Formula	Space group	System	Functional	Result	measured
Li7BiSe2	I4/mmm	-	r²SCAN	incompressibility 32 GPa	-
Cs24Sn7As2Te23	P1	-	HSEsol	calculated fundamental gap including spin–orbit effects 0.68 eV; density 4.65 g/cm^3; signed distance to the hull of all other phases (positive above) 28 meV per atom	-
L12 ScIr3	#221	-	r²SCAN	transport spin polarisation Pt (negative for minority spin) 0.00 %; minimum directional plasma frequency 6.22 eV; maximum plasma frequency over all directions 6.22 eV; electron mean free path–resistivity product λρ_0 6.4 10⁻¹⁶ Ω m²; ρ × λ (best axis) 6.4 10⁻¹⁶ Ω m²; ρ × λ (worst-case axis) 6.4 10⁻¹⁶ Ω m²	-
A-type Y2O3	P-3m1	-	r²SCAN	formation enthalpy -3.82 eV atom⁻¹	Y2O3 (Ia-3): formation enthalpy = -1905.3 kJ/mol, or -3.9494 eV/atom (298 K)
Mg2SnO4 (magnesium orthostannate)	#62	-	r²SCAN	formation enthalpy -2.36 eV atom⁻¹	-
MoB4 (molybdenum tetraboride)	#166	(10-14)-oriented surface	LDA	surface energy γ 3.27 J/m²	-
W2Re3O2N8H5	#8	(010)-oriented surface	r²SCAN+rVV10	surface energy γ 3.15 J/m²	-
UZrN2	#166	neutral nitrogen monovacancy, N-rich conditions	PBEsol	E_form 4.29 eV	-